First-principles data

## rock-salt PbTe in Fm-3m, neutral Te vacancy
r2SCAN+rVV10 with the RPA's correction results
energy of a vacancy of Te with the RPA's correction: 2.49 eV